Calculated properties

Ti5Pd3 (P4/mmm), (110) surface, 4.1 Å film / vdW-DF2 / workfunction 3.6 eV
TiNbMo (P3m1) / optB88-vdW / N(E) within ~0.2 eV of E$_{F}$ 1.241 states/eV per atom / mean Fermi speed 3.202 10⁵ m/s
CaCoTeO$_{6}$ (P312), neutral O monovacancy, relative to the pure elements, supercell of 27 atoms / DFT-PBEsol / E$_{form}$ 2.4 eV
Ga2HfTi (P4/mmm), molybdenum substitutional on hafnium, substituted fraction x = 1/8 / DFT-PBEsol / energy of substitution 0.7 eV
YZrCu$_{2}$Ga$_{2}$ (P-6m2), (11-20)-oriented surface, film thickness 4.2 Å / DFT-r2SCAN / average nearest-neighbor distance 2.610 Å / geometric slab thickness excluding atomic radii 2.408 Å / shortest interatomic distance 2.517 Å
Na$_{3}$VBr$_{6}$ (C2), (100)-oriented surface, film thickness 10.1 Å / r2SCAN+D3(BJ) / net spin moment 0.2 μB per atom
RuPt$_{2}$Ni$_{2}$Al$_{5}$ (P4mm) / DFT-PBEsol / N(E) within ~0.4 eV of E$_{F}$ 0.396 states/eV per atom
Be$_{2}$Zn$_{2}$CdSSe$_{4}$ (Imm2) / mBEEF / calculated band gap 2.7 eV
CuGaSe2 (I-42m) / MS2 / formation energy -0.3 eV per atom [measured: CuGaSe2 (I-42d): formation enthalpy -0.8203 eV/atom]
VNi (Pmma) / DFT-r2SCAN / DOS spin polarization near E$_{F}$ 2.73 % / largest local spin magnetic moment μ$_{spin}$ 0.511 μ_B
K$_{2}$CuVS$_{4}$ (Fddd), Cl-on-S substitution, substitution level 1/16 / DFT-PBEsol / net magnetic moment of the simulation cell (spin only) 1 μ_B / largest local spin magnetic moment μ$_{spin}$ 0.772 μ_B
Co$_{4}$PdAl$_{5}$ (P4/mmm), (101)-oriented surface, film thickness 5.5 Å / DFT-r2SCAN / N(E) within ~0.2 eV of E$_{F}$ 0.374 states/eV per atom / DOS spin polarization near E$_{F}$ 2.23 % / largest local spin magnetic moment μ$_{spin}$ 1.787 μ_B